Calculated properties

zinc-blende GaP (space group F-43m), S on P's site
functional: r²SCAN
number of unpaired electrons per defect of charge +1: 0.0
number of unpaired electrons per defect of charge 0: 1
local magnetic moment on the S atom in charge state 0, within its PAW sphere: 0.05 Bohr magnetons

Ru(dmbd)(CO) adsorbed on Ru(10-11), dmbd: 2,3-dimethylbutadiene
functional: optB88-vdW//rev-vdW-DF2
remark: the same calculation in rev-vdW-DF2 missed its lab check
reaction energy to form it from solid ruthenium and gaseous CH$_{4}$, H$_{2}$O and H$_{2}$: 4.63 eV

gas-phase DI process [ZnCl$_{2}$]2 + e⁻ → ZnCl$_{2}$ + ZnCl$_{2}$⁺ + 2 e⁻
functional: r²SCAN-D4//ωB97X-D3(BJ)
remark: not checked against measurements
thermochemical threshold at 0 K: 12.20 eV

a-InGaZnO$_{4}$ model prepared by cooling at 3 K/ps, O atom (bonded to 2 In, 1 Ga and 1 Zn; 3.70 Å from the defect) at interstitial H (charge +1; as a hydroxyl; nearest metals Ga at 2.3 Å, In at 2.5 Å, In at 2.8 Å, In at 3.1 Å and Zn at 3.2 Å)
functional: r²SCAN
remark: such values missed their lab check; a learned potential made the glass
¹⁷O NMR quadrupolar coupling parameter C_Q: -3.71 MHz
electric-field-gradient (EFG) asymmetry η: 0.44

amorphous HfO$_{2}$ network, reaction Hf-O + NH3 → Hf-NH2 + H-O of one molecule with one Hf-O bond, single 3.55 Å bond chosen for low E$_{TS}$, 6 O around the attacked Hf and 3 Hf around the leaving O, whose other bonds make 85°, 95° and 126° with this one
functional: r²SCAN+rVV10
remark: a learned potential made the glass; other bonds change too; counted from a lower form of the glass
zero-point contribution to the precursor-state energy (referenced to the gas-phase molecule and pristine glass): 0.10 eV

the Σ11 (113)[1-10] symmetric tilt grain boundary in CsCl-type RhAl
functional: r²SCAN + Landauer transport
remark: this method missed its lab check on pure metals' clean boundaries; may not be converged
resistance-area product: 2.25 fΩ m²
average probability of electron reflection: 49.7 %
Landauer–Büttiker conductance per unit area: 0.2212 ×10¹⁵ S/m²

(101) face of alpha-cristobalite SiO$_{2}$ carrying 4.9 hydroxyls per square nanometre as single silanols, C atom (in C10H25HfN2O; bonded to 3 H and C; one of 5 alike) of the adsorbed product of the step O-Hf(NEtMe)3* + tBuOH → O-Hf(NEtMe)2(OtBu)* + HNEtMe (earlier: Hf(NEtMe)4 binds at O-H and loses NEtMe as HNEtMe), at a coverage of 0.61/nm²
functional: r²SCAN+rVV10
remark: the product may have lower forms
length of the C–H bond: 1.09 Å
C–C bond length: 1.52 Å
height above the topmost non-hydrogen atom of the adsorbate-free surface: 2.3 Å

amorphous 1:2:1 indium-gallium-zinc oxide, Ga atom (bonded to 4 O; 3.77 Å from the defect) at an O vacancy (charge +2; the missing O was bonded to 2 Ga and 1 Zn; nearest metals Zn at 2.2 Å, Ga at 2.3 Å, Ga at 2.3 Å, Ga at 3.0 Å and Ga at 3.2 Å)
functional: r²SCAN
remark: not checked against measurements; a learned potential made the glass; without the cell's charged background, about 0.2 eV higher per unit of positive charge; with the core hole its sign may differ
ΔE$_{B}$(Ga 1s, initial state) with respect to the pristine-film Ga average: -0.04 eV
ΔE$_{B}$(Ga 1s, initial state) with respect to the same site in the defect-free cell: 0.11 eV

one Ni atom on free-standing monolayer GaSe with one Se vacancy in the upper face, where it lands from above
functional: r²SCAN+rVV10
remark: this method missed its lab check
height relative to the layer mid-plane (negative below): 2.45 Å

amorphous 1:1:4 indium-gallium-zinc oxide, Zn atom (bonded to 4 O; 3.65 Å from the defect) at interstitial H (charge -1; as H on metal; nearest metals Zn at 1.7 Å, Zn at 1.7 Å, In at 2.8 Å, Ga at 3.0 Å and Zn at 3.4 Å)
functional: r²SCAN
remark: not checked against measurements; a learned potential made the glass; usually not the lowest form at this charge; without the cell's charged background, about 0.2 eV higher per unit of positive charge; with the core hole its sign may differ
ΔE$_{B}$(Zn 1s, initial state) with respect to the pristine-film Zn average: 0.31 eV
ΔE$_{B}$(Zn 1s, initial state) with respect to the same site in the defect-free cell: -0.01 eV

the reaction CH3C(O)2CHC(CH3)O* → acac* + O* on Mo(111), acac: acetylacetonate
functional: harmonic transition-state theory on RPBE//rev-vdW-DF2
log10 of the forward rate coefficient in s⁻¹ at 200 °C: 6.5
log10 of the forward rate coefficient in s⁻¹ at 300 °C: 7.7
log10 of the forward rate coefficient in s⁻¹ at 400 °C: 8.6
lg(k$_{rev}$/s⁻¹) at 300 °C, site-normalised, unit coverages: 1.3

dissociative attachment process e + PH$_{2}$F → H⁻ + PHF in the gas phase
functional: r²SCAN-D4//ωB97X-D3(BJ)
remark: not checked against measurements
thermochemical threshold at 0 K: 2.50 eV

monoclinic (P21/c) Hf0.5Zr0.5O2 with La on 12.5% of the cation sites and Nb on 12.5% of the cation sites, stress-free, one quasi-random Hf12Zr12La4Nb4O64 cell
functional: HSE
remark: not checked against measurements
computed band gap E$_{g}$ (counting any defect levels): 4.51 eV

gas-phase dissociation MgCl(OEt)⁺ → MgCl⁺ + OEt
functional: ωB97M-V//ωB97X-D3(BJ)
remark: not checked against measurements; a structure keeps a stray imaginary mode
E$_{diss}$ at 0 K: 2.40 eV

amorphous In-Zn oxide (In:Zn = 1:5), O atom (bonded to 1 In and 3 Zn; 2.60 Å from the defect) at interstitial H (charge -1; as a hydroxyl; nearest metals Zn at 2.3 Å, Zn at 2.3 Å, In at 2.5 Å, Zn at 2.6 Å and Zn at 2.6 Å)
functional: r²SCAN
remark: not checked against measurements; a learned potential made the glass; it may ionize in a larger cell; metals trap two of the electrons, and in HSE06 such forms are almost never as stable as charge +1; includes a lasting rearrangement of the glass; without the cell's charged background, about 0.2 eV higher per unit of positive charge; with the core hole its sign may differ
ΔE$_{B}$(O 1s, initial state) with respect to the pristine-film O average: 0.02 eV
ΔE$_{B}$(O 1s, initial state) with respect to the same site in the defect-free cell: -0.09 eV

the reaction Al(N(CH3)2)(Cp)* → Al(Cp)* + N(CH3)2* on Al/Ir-terminated IrAl(110)
functional: harmonic transition-state theory on optB88-vdW//rev-vdW-DF2
remark: the same calculation in rev-vdW-DF2 missed its lab check on barriers; the barrier may be far too high, as the path may not begin at the reactant's lowest pose
log10 of the forward rate coefficient in s⁻¹ at 200 °C: 3.3
log10 of the forward rate coefficient in s⁻¹ at 300 °C: 5.1
log10 of the forward rate coefficient in s⁻¹ at 400 °C: 6.4
lg(k$_{rev}$/s⁻¹) at 300 °C, site-normalised, unit coverages: 7.2

O segregated to the coincidence interface between Ir(111) and Ti(0001), 1 solute per 1.02 nm², 16:13 surface unit cell match, twist angle 13.9°, Ti strain 2.7% and 2.7%
functional: GGA-PBEsol
remark: the same calculation in r2SCAN missed its lab check; an idealized interface, with no sites tried inside the Ti; the interface's composition is only metastable; a lower structure may exist; a lower, rearranged form isn't counted; the conductor would break within itself first
ΔW$_{sep}$ per solute atom (Rice-Wang), solute on the Ir fracture surface, negative for embrittlement: 2.74 eV

gas-phase reaction P(iPr)Cl2 → PCl2 + iPr
functional: a collision-limit estimate on PBE0-D3(BJ)
remark: not checked against measurements
upper-limit estimate of log10(k$_{∞}$ / s⁻¹) at T = 200 °C: -9.2
upper-limit estimate of log10(k$_{∞}$ / s⁻¹) at T = 300 °C: -4.1
upper-limit estimate of log10(k$_{∞}$ / s⁻¹) at T = 400 °C: -0.6

uncovered (111) face of copper, O atom (bonded to C, and to Cu of the surface) of intact adsorbed tBuCOOH, at a coverage of 1.14/nm²
functional: PBEsol ΔSCF on r²SCAN+rVV10 geometries
remark: not checked against measurements
core-level O 1s binding-energy shift (relative to O bonded to C in gaseous tBuCOOH, after adding the adsorbate-free surface's work function): -0.91 eV

sinoite (disilicon dinitride oxide), As replacing O (AsO), chemical potentials referenced to the elemental phases
functional: r²SCAN with HSE06 band edges
remark: not converged with the cell's size; not checked against measurements
formation energy (E$_{F}$ = E$_{g}$/2): 7.28 eV
preferred defect charge q with the electron chemical potential at mid-gap: -1 e

bare Co(0001), surface Co atom (bonded to 9 Co, and to O of the adsorbate; level with the adsorbate-free surface's top heavy atom; one of 2 alike) beside reacted MoOCl4 (split into Cl2MoO (on Co) and 2 × Cl (on Co)), coverage 1.19 per nm²
functional: r²SCAN ΔSCF on r²SCAN+rVV10 geometries
remark: its lab check passed, but had no case like this; its calibration, in a metal, may not carry over; other products may be lower; about the mean of a spin-split line
E$_{B}$(Co 2p3/2) (E$_{F}$ = 0, calibrated to one experimental line): 778.33 eV

gas-phase dissociative electron attachment e⁻ + Ru(CO)3(CNMe) → Ru(CO)3⁻ + CNMe, CNMe: methyl isocyanide
functional: PBE0-D3(BJ)//ωB97X-D3(BJ)
remark: not checked against measurements
thermochemical threshold at 0 K: 0.27 eV

AsGeSe (space group Pnna, no. 52), P interstitial (P$_{i}$), chemical potentials referenced to the elemental phases
functional: rev-vdW-DF2 with HSE06 band edges
remark: a lower state may be missing; not checked against measurements
formation energy (E$_{F}$ = E$_{g}$/2): 1.45 eV
preferred defect charge q with the electron chemical potential at mid-gap: -1 e

4H-carborundum, H–N defect pair (H$_{i}$–N$_{i}$), 4H polytype, charge +1, Cs symmetry, local vibrational mode: the 4th highest of 5, a bend or wag of H across its bond to C
functional: r²SCAN
fraction of the mode's kinetic energy localized on the defect's H atom: 0.94
mode KE fraction on one C (1.09 Å from defect H): 0.03
polar angle θ of the displacement relative to c (defect H): 90 °

isolated neutral Ne–Re atom pair, lowest-energy state found, ratio of the interatomic potential to the unscreened nuclear repulsion
functional: scalar-relativistic r²SCAN
remark: not checked against measurements
screening function Φ(R = 0.6 Å): 0.0331
screening function Φ(R = 0.7 Å): 0.0218
screening function Φ(R = 0.8 Å): 0.0148

reaction CClBr$_{2}$I⁺(g, rearranged) → CBr$_{2}$I(g) + Cl⁺(g)
functional: ωB97M-V//ωB97X-D3(BJ)
remark: not checked against measurements; the ion is at best metastable
E$_{diss}$ at 0 K: 6.36 eV

zinc(II) oxide (ZnO), zinc monovacancy (V_Zn), charge state -2, free-carrier scattering neglected, directionally averaged
functional: PBEsol (partly with r²SCAN force constants) + T-matrix and Boltzmann transport
remark: the same calculation in r2SCAN missed its lab check on dopants that give free carriers; the defect's scattering is probably a little low; a lower structure may have been missed; this charge state may not be the stable one; rough, as an atom is too loosely held to be harmonic
critical defect density n$_{c}$ for a 10% loss of lattice thermal conductivity (LTC) at room temperature: 6.1e+18 cm⁻³
critical defect density n$_{c}$ for a 50% loss of lattice thermal conductivity (LTC) at room temperature: 8.2e+19 cm⁻³

FeCl2(10-14), top Fe atom (originally bonded to 5 Cl) carrying 2 PMe3, 1.50 nm² cell
functional: r²SCAN+rVV10
Bader charge on Fe: 1.08 e
total Bader charge on the ligands: 0.45 e
displacement of the Fe atom toward the vacuum: 1.38 Å
shortest Fe-surface bond distance, d$_{min}$: 2.37 Å
number of bonds still linking the Fe atom to the surface: 2

gas-phase ion-pair formation e⁻ + InMe3(PMe3) → InMe2(PMe3)⁺ + CH3⁻ + e⁻
functional: PBE0-D3(BJ)//ωB97X-D3(BJ)
remark: not checked against measurements
thermochemical threshold at 0 K: 7.50 eV

amorphous 2:3:1 indium-gallium-zinc oxide, O atom (bonded to 1 In and 2 Ga; 2.84 Å from the defect) at interstitial H (charge -1; as H on metal; nearest metals Ga at 1.8 Å, In at 2.0 Å, Ga at 2.8 Å, Ga at 3.0 Å and Ga at 3.2 Å)
functional: HSE06 on r²SCAN geometries
remark: such values missed their lab check; a learned potential made the glass; usually not the lowest form at this charge
¹⁷O NMR quadrupolar coupling parameter C_Q: 4.93 MHz

amorphous 2:1:2 indium-gallium-zinc oxide, O atom (bonded to 1 In, 1 Ga and 1 Zn at 1.85 to 2.18 Å), melt-quench model no. 2, without defects
functional: HSE06 on r²SCAN geometries
remark: such values missed their lab check; a learned potential made the glass; the sign means little, as η is near 1
¹⁷O NMR quadrupolar coupling parameter C_Q: 4.24 MHz

IrF$_{6}$(ads) → IrF$_{5}$(ads) + F(ads) on Ir(111) at an Al precoverage of 11.6 nm⁻², periodic surface cell of 1.03 square nanometres
functional: RPBE//rev-vdW-DF2
remark: the surface itself rearranges; the search may have missed a lower arrangement of the layer; no saddle was found on the path; further bonds break past the saddle
apparent activation energy along the proposed path, relative to the reactant in the gas phase: -5.66 eV